rev-vdW-DF2 predicts that CHOH(ads) on Ru(0001) precovered with cyclopentadienyl (Cp) groups at 1.3 per nm² (supercell area of 1.59 nm²) (remark: an adsorbed state may be short-lived) has a shortest bond from adsorbate C to surface Ru of 2.07 Å, a shortest bond from adsorbate O to surface Ru of 2.23 Å, a C-H bond length within the adsorbate of 1.10 Å, a C-O bond length within the adsorbate of 1.49 Å and a O-H bond length within the adsorbate of 0.98 Å.